DFT results

Crystal, Space group, Method, Result
PtSnO, #2, r²SCAN+rVV10, formation energy -1.15 eV atom⁻¹
AgScS2 (101) surface, #109, r2SCAN meta-GGA, surface formation energy 0.38 J/m²